First-principles data

formula  system  functional  remark  result
InGaZnO₄ (amorphous, low density, 5.53 g/cm³)  Zn atom (bonded to 5 O at 1.90 to 2.48 Å), defect-free, melt-quenched sample 2  r2SCAN with semicore states  such values missed their lab check; a learned potential made the glass  ⁶⁷Zn quadrupole coupling C_Q (eQV_zz/h) 33.7 MHz
hydroxylated α-cristobalite SiO₂(101) (single silanols, 4.9 OH/nm²)  band of the antisymmetric Si-O stretch of O bonded to two Si (one mode per cell) at the reacting site after the step O-H* + SiPh(OMe)3 → O-SiPh(OMe)2* + MeOH, 1.6 nm² supercell  r2SCAN+rVV10  not checked against measurements; the product may have lower forms  IR band intensity per simulation cell (electric field along the surface normal) 260 km/mol